transition state for the gas-phase protolysis reaction WHF5 + H2 → WH2F4 + HF, on the singlet potential energy surface by ωB97X-D3(BJ) → bond-breaking W···F distance 2.11 angstrom, Mayer bond order for the W-F bond being cleaved 0.52, breaking H–H bond length 1.04 angstrom, Mayer bond order (MBO) of the H–H bond being broken 0.35, length of the forming W–H bond 1.83 angstrom, forming-bond W-H Mayer BO 0.54